Computed values

At the r²SCAN level, ordered Cd$_{0.75}$Zn$_{0.25}$Te (space group P$\bar{4}$3m, no. 215) shows a lattice constant a of 6.445 Å.
At the PBE level, YScNb2O8 (space group P2) shows a volume of 12.4 Å³ per atom.
At the LDA level, a free-standing 2D crystal of ordered Hf$_{0.5}$Zr$_{0.5}$S$_{2}$ (space group C2/m, no. 12) (thickness 1 layer) shows a cleavage energy of 0.30 J/m².
At the PBE level, CdZn$_{2}$TeSe$_{2}$ (space group P3m1, no. 156) shows a formation energy of -0.58 eV per atom.
At the PBEsol level, GaSc$_{3}$O$_{6}$ (space group R3, no. 146) shows a static dielectric constant of 19.4.
At the PBE level, a (001) film of HfSi (about 8 Å thick, with Zr for the outermost Hf) shows a work function of 3.85 eV.
According to HSE06@PBE, wurtzite AlP (10$\bar{1}$0) (space group P6$_{3}$mc, no. 186) (film thickness 10.0 Å) has a calculated band gap of 2.58 eV. Experiment gives bulk AlP (zincblende, F-43m) a band gap of 2.42 eV (300 K, indirect).
According to PBEsol, a film with its surfaces parallel to the (110) planes of ordered Ta$_{0.25}$Nb$_{0.75}$ (thickness ~12 Å, Ag replacing the outermost Nb atoms) has a calculated band gap of 0.00 eV.
According to PBEsol, a Cl dopant on a Se site in ordered MgTe$_{0.25}$Se$_{0.75}$ (space group P$\bar{4}$3m, no. 215) (1/12 substitution) has a lattice constant a of 6.063 Å, a mean distance from the doped site to its 4 nearest neighbours of 2.647 Å and a change in volume per atom of 0.116 %.
At the LDA level, a free-standing 2D crystal of BiSbSe$_{2}$Te shows an electron affinity of 4.83 eV.
According to r²SCAN, a neutral Cu antisite on the Sb site in Cu$_{3}$SbSe$_{4}$ (space group I$\bar{4}$2m, no. 121) (supercell of 32 atoms) has a density of states within about 0.4 eV of the Fermi level of 0.481 states/eV per atom.
According to PET-OMat-S (machine-learned potential), a neutral N vacancy in HfWCN (space group P3m1) (36-atom cell, from the pure elements) has a formation energy of 4.03 eV.
At the rev-vdW-DF2 level, Ti$_{2}$RuCu (space group P4/mmm, no. 123) shows a density of states within about 0.2 eV of the Fermi level of 0.983 states/eV per atom and a mean Fermi velocity of 2.572 10⁵ m/s.
At the LDA level, an I dopant on a Te site (next to 3 Ga) in ordered In$_{0.5}$Ga$_{0.5}$Se$_{0.5}$Te$_{0.5}$ (space group P3m1, no. 156) (1/8 substitution) (remark: doubtful) shows a net spin moment of the cell of 0.010 μB and a largest spin moment on one atom of 0.002 μB.
At the PBEsol level, CaMn$_{2}$Ge$_{2}$ (space group I4/mmm, no. 139) shows a magnetic moment of 0.82 μB per atom.
At the PBEsol level, a free-standing 2D crystal of ordered PtSe$_{1.5}$S$_{0.5}$ shows a mean distance to the nearest neighbour of 2.444 Å, a height between the outermost atoms of 2.672 Å, a lattice constant a of 7.306 Å, a mean distance from S to its 3 nearest neighbours of 2.382 Å and a mean distance from Se to its 3 nearest neighbours of 2.497 Å.